rev-vdW-DF2//r²SCAN+rVV10 gives the reaction O-H* + Ru(cymene)(chd) → O-Ru(chd)(cymene·H)* (Ru(cymene)(chd) = (1,3-cyclohexadiene)(p-cymene)ruthenium) at a full inhibitor layer of (dimethylamino)trimethylsilane (bound by SiMe3(NMe2) + H* → SiC3H9* + C2H7N; 2.8 per nm²), less one molecule per cell, on amorphous SiO2 with 4.1 OH per nm² (1.45 nm² cell) (remark: not checked against measurements; one patch of a glass that a learned potential made; the slab has a lower form) a transition-state energy (relative to the separated reactants) of 1.60 eV, an activation barrier (from the adsorbed state) of 2.39 eV, a shift of the transition-state energy by the inhibitor (inhibited less uninhibited surface, each at its best site) of 1.34 eV and a reaction energy (from the separated reactants to the adsorbed products) of 0.53 eV.